First-principles data

LiCo3O6 [C2/m] by DFT (r2SCAN) => calculated VBM–CBM gap 0.36 eV
germanium disulfide [Pm] by r2SCAN+rVV10 => total magnetic moment per atom 0.00 Bohr magnetons per atom
BaAg2O2(100) [I4_1/amd] by r2SCAN+rVV10 => surface energy σ 0.72 J/m²
Ba2Y2Bi3 [R-3m] by r2SCAN+rVV10 => formation energy per atom -0.98 eV per atom
ordered In0.5Ga0.5N [P-4m2] by HSEsol => atomic volume 13.0 Å^3/atom
pseudowollastonite-type strontium metasilicate(10-1) by DFT (r2SCAN) => surface energy σ 0.73 J/m²
Zn3PdO4 [P42/mmc] by DFT (r2SCAN) => theoretical density 6.33 g cm⁻³, energy above the lowest-energy combination of other phases 36 meV per atom, cohesive energy (E_coh) 3.82 eV per atom
Zn4S3Cl2 [I-4m2] by hybrid DFT (HSE06) => calculated min. direct gap 3.88 eV
Ba11Ga9C60 [Cm] by r2SCAN+rVV10 => total magnetic moment per atom 0.00 Bohr magnetons per atom
PdBi2 [Pa-3] by r2SCAN+rVV10 => total magnetic moment per atom 0.00 Bohr magnetons per atom
Heusler Cu2HfAl [Fm-3m], (211) surface by DFT (r2SCAN) => work function φ 3.95 eV
Zr3Al2Si [Cmcm] by DFT (r2SCAN) => formation energy per atom -0.68 eV per atom